DFT results

Σ57 [-111](871) symmetric tilt GB in body-centered cubic molybdenum
functional: PBEsol
remark: the same calculation in r2SCAN missed its lab check
grain boundary energy: 1.546 J/m²

Ba3Al2Ge2 (Immm, orthorhombic), r2SCAN-optimized geometry with lattice parameters a < b < c
functional: r²SCAN+SOC
ballistic conductance per area (across the (001) plane): 0.0460 ×10¹⁵ S/m²
ballistic conductance per area (across the (100) plane): 0.240 ×10¹⁵ S/m²
ballistic conductance per area (across the (010) plane): 0.158 ×10¹⁵ S/m²
ballistic conductance per area (across the (110) plane): 0.223 ×10¹⁵ S/m²
ballistic conductance per area (across the (101) plane): 0.235 ×10¹⁵ S/m²
ballistic conductance per area (across the (011) plane): 0.153 ×10¹⁵ S/m²

isolated Mo adatom on a freestanding 2H-phase MoS2 monolayer biaxially stretched by 4%
functional: dielectric-dependent range-separated hybrid r²SCAN
most stable charge with Fermi level in mid gap: 1 e
highest stable charge: 1 e
lowest stable charge: -1 e

Fe substituting for Mo in free-standing monolayer 2H-MoTe2
functional: dielectric-dependent range-separated hybrid r²SCAN
most stable charge with Fermi level in mid gap: 0.00 e
highest stable charge: 1 e
lowest stable charge: -1 e

intermediate in the gas-phase ligand-exchange reaction MoOCl3 + AlH(CH3)2 → MoH(O)Cl2 + Al(CH3)2Cl, doublet, with both the old and the new bonds
functional: r²SCAN-D4//ωB97X-D3(BJ)
remark: not checked against measurements
enthalpy at 298 K relative to the separated reactants: -159.5 kJ/mol

fifth transition state in the aqueous cleavage of the Si-N bond of Si(NH2)2F-NHSiH3 (a cluster model of silicon nitride) by water, 6 further explicit waters, in pure water, associative path; at this point: H transfer
functional: ωB97M-V/SMD//B3LYP-D4
Si-N Wiberg bond order (bond to the leaving group): 0.43
intrinsic atomic orbital charge on the central Si: 1.81 e
intrinsic atomic orbital charge on the leaving N: -0.94 e

alpha-quartz silica, diffusion of interstitial Cu, path: the lowest for long-range travel along one line, charge +1
functional: r2SCAN
remark: not checked against measurements
migration barrier at a hydrostatic volume change of -1.5%: 0.056 eV
migration barrier at a hydrostatic volume change of +1.5%: 0.049 eV
migration barrier at -2% biaxial strain in the (001) plane: 0.067 eV
migration barrier at +2% biaxial strain in the (001) plane: 0.043 eV
migration barrier at -1% strain under uniaxial stress along [100] in the most favourable orientation: 0.060 eV
migration barrier at +1% strain under uniaxial stress along [100] in the most favourable orientation: 0.039 eV

nickel monoaluminide (Pm-3m, cubic), Mn_Ni
functional: r²SCAN + defect scattering theory
remark: not checked against measurements; it's magnetic in only some functionals
residual resistivity in the dilute limit: 8.23 μΩ cm per at.%

SiMe3(NMe2) adsorbed on bare cubic TaN(100), distorted, 0.65 intact molecules per nm²
functional: r²SCAN+rVV10
remark: the thin slab distorts; the surface is metastable, as it has a lower form; at best metastable, as a reacted form is lower in r2SCAN+rVV10
net Bader charge on the adsorbate: -0.03 e
work function change on adsorption: -0.86 eV

CO adsorbed on Al-terminated γ-TiAl(110)
functional: detailed balance with unit sticking on r²SCAN+rVV10//rev-vdW-DF2
remark: the same calculation in rev-vdW-DF2 missed its lab check on binding energies; the slab's lower magnetic state isn't used
log10 of the desorption rate constant in s⁻¹ (200 °C): -1.1
log10 of the desorption rate constant in s⁻¹ (300 °C): 2.0
log10 of the desorption rate constant in s⁻¹ (400 °C): 4.1

gaseous [Y(tBu)3]2
functional: PBE0-D3(BJ)
shortest Y-C distance (centre to ligand): 2.383 Å
longest Y-C distance (centre to ligand): 2.620 Å
intrinsic atomic orbital charge on the central Y: 1.04 e
Bader charge on the central Y: 1.91 e
distance between the two central atoms: 3.398 Å

gaseous WO2H, name: hydridodioxotungsten
functional: ωB97M-V without VV10//ωB97X-D3(BJ)
dipole moment: 3.56 D